First-principles data

| Formula | Symmetry | Case | Method | Remark | Result |
|---|---|---|---|---|---|
| orthorhombic GaAlN2 | Pmn21, orthorhombic | (100) surface, film thickness 7.9 Å | GGA-PBE | - | specific surface energy 1.91 J/m2 |
| cubic SnGe | F-43m, cubic | (110) surface, H-terminated 4.4 Å slab | DFT-LDA | doubtful: it includes the strain energy of another functional's geometry | surface energy referenced to the bulk and molecular H2 0.262 J/m2 |